Computed values

At the DFT (r2SCAN) level, Co₂Ni₂Rh (No. 12) shows a shear modulus G of 95.7 GPa, a Young's modulus of elasticity of 252 GPa, a Poisson ratio of 0.31, a volumetric mass density of 9.84 g/cm3, a bulk modulus B of 226 GPa and an AU of 1.3.